Computed values

BaYPt2P2 [P-3m1], neutral Ba vacancy, 24-atom cell; DFT-r2SCAN; near-Fermi-level density of states (DOS, window half-width ≈ 0.4 eV): 0.502 states/eV per atom